Calculated properties

Formula & Space group & Case & Functional & Remark & Result \\
\hline
amorphous In-Zn oxide (In:Zn = 1:3) & - & O atom (of a hydroxyl; neighbours Zn at 2.16 Å (which has 4 O), In at 2.25 Å (5 O), Zn at 2.26 Å (5 O); H at 0.974 Å; 0.97 Å from the defect) at interstitial H (charge +1; as a hydroxyl; nearest metals Zn at 2.2 Å, Zn at 2.3 Å, In at 2.7 Å, In at 2.8 Å and Zn at 2.9 Å) & LAK ΔSCF on r2SCAN geometries & a learned potential made the glass; without the cell's charged background, about 0.2 eV higher per unit of positive charge & core-level O 1s binding-energy shift (relative to its element's mean in the defect-free film) 1.69 eV \\
amorphous InGaZnO4 of low density (5.53 g/cm³) & - & O atom (neighbours Ga at 1.83 Å (which has 4 O), Ga at 1.85 Å (4 O), Zn at 2.06 Å (4 O)), defect-free, quenched sample 8 & LAK ΔSCF on r2SCAN geometries & not checked against measurements; a learned potential made the glass & core-level O 1s binding-energy shift (relative to its element's mean in the defect-free film) 0.22 eV \\
amorphous HfO2 on amorphous Al2O3 & - & O atom (bonded to 3 Al at 1.79 to 1.96 Å and 1 Hf at 2.39 Å; 1.9 Å into the amorphous Al2O3 from the interface) in a stack & HSE06 ΔSCF & atoms' shifts narrowly missed their lab check; one small model of the interface; the band offset between the layers probably has the wrong sign & core-level O 1s binding-energy shift (relative to the mean line inside the amorphous HfO2) 1.27 eV \\
quartz (SiO$_{2}$) & P3$_{2}$21 & Sb incorporated on the Si sublattice ($\mathrm{Sb_{Si}}$), charge +1, atom: O with 1 Si at 1.67 Å and 1 Sb at 1.85 Å, 1.9 Å from the defect & PBEsol ΔSCF on r2SCAN geometries & such values missed their lab check & core-level O 1s binding-energy shift (relative to the perfect crystal) 1.40 eV \\
amorphous In-Ga-Zn oxide (In:Ga:Zn = 4:2:3) & - & O atom (neighbours Ga at 1.82 Å (which has 4 O), Zn at 1.99 Å (5 O), In at 2.08 Å (6 O); 3.38 Å from the defect) at an O vacancy (charge 0; the missing O was bonded to 1 In and 2 Ga; nearest metals Ga at 1.5 Å, In at 1.7 Å, Ga at 2.9 Å, In at 3.0 Å and Zn at 3.2 Å) & r2SCAN ΔSCF & not checked against measurements; a learned potential made the glass & core-level O 1s binding-energy shift (relative to its element's mean in the defect-free film) -0.22 eV \\
In-Ga-Zn oxide (amorphous, 2:1:1 metal atomic ratio) & - & O atom (neighbours Ga at 1.85 Å (which has 5 O), Zn at 2.10 Å (4 O), Zn at 2.10 Å (4 O), In at 2.17 Å (6 O); 2.37 Å from the defect) at interstitial H (charge -1; as H on metal; nearest metals In at 1.8 Å, Zn at 1.9 Å, Zn at 1.9 Å, Zn at 2.3 Å and Ga at 3.2 Å) & r2SCAN ΔSCF & not checked against measurements; a learned potential made the glass; usually not the lowest form at this charge; without the cell's charged background, about 0.2 eV higher per unit of positive charge & core-level O 1s binding-energy shift (relative to its element's mean in the defect-free film) -0.06 eV \\
monoclinic HfO2(010) between TiN(001) electrodes & - & O atom (bonded to 1 Ti at 1.79 Å and 1 Hf at 1.99 Å with an angle of 148°; bonded to the added Ti; 4.2 Å into the monoclinic HfO2(010) from the electrode's outer plane) at Ti on Hf's site (3.3 Å into the monoclinic HfO2(010) from the electrode's outer plane) in a stack & r2SCAN ΔSCF & atoms' shifts narrowly missed their lab check; one small model of the interface; the stack has a lower, rebuilt form; includes a wider rearrangement of the stack; the shift's zero is unsure by a few tenths of an eV & core-level O 1s binding-energy shift (relative to the mean line 3 to 5.5 Å from the metal in the monoclinic HfO2(010) without the defect) -0.40 eV \\
bare Si(100) slab with p(2×2) dimer buckling & - & O atom (bonded to C, and to Si of the surface; O-C 1.20 Å, O-surface Si 1.95 Å) of intact adsorbed Mo(CO)6, adsorbed at an areal density of 0.85/nm² & r2SCAN ΔSCF on r2SCAN+rVV10 geometries & not checked against measurements; at best metastable, as a reacted form is lower; less sure, as electrons probably drifted into a level that the hole pulls down & core-level O 1s binding-energy shift (relative to O bonded to C in gaseous hexacarbonylmolybdenum) -1.05 eV; final-state (screening) part of the O 1s shift (relative to O bonded to C in gaseous hexacarbonylmolybdenum) -1.89 eV \\